First-principles data

With LAK on r2SCAN geometries, we obtain for an O atom (neighbours Ga at 1.86 Å (which has 4 O), Zn at 2.06 Å (5 O), Zn at 2.07 Å (4 O), Zn at 2.08 Å (4 O); 2.87 Å from the defect) at an O vacancy (charge +1; the missing O was bonded to 3 Zn; nearest metals Zn at 1.9 Å, Zn at 1.9 Å, Zn at 2.5 Å, Zn at 3.0 Å and Zn at 3.0 Å) in a-In–Ga–Zn–O with cation ratio In:Ga:Zn = 1:1:4 (remark: not checked against measurements; a learned potential made the glass; it may ionize in a larger cell; this form is never the stable one in HSE06) an isotropic ¹⁷O hyperfine constant a_iso of -47.3 MHz, a principal value of A(¹⁷O) with the smallest magnitude of -40.3 MHz, a principal value of A(¹⁷O) with the second-largest magnitude of -40.6 MHz and a ¹⁷O hyperfine tensor eigenvalue of greatest magnitude of -61.1 MHz.